Computed values

near-interface Zn_Hf in an a-HfO2/a-In3GaZn2O8 stack, 0.9 Å into the amorphous HfO2 from interface 2, at a site bonded to 8 O
functional: DFT-r2SCAN
remark: one site in one model; shallow levels aren't counted; includes a wider rearrangement of the stack
stable charge state q at EF = EV (amorphous In3GaZn2O8): 1 e
defect charge state with the Fermi level at the conduction band edge of amorphous In3GaZn2O8: -2 e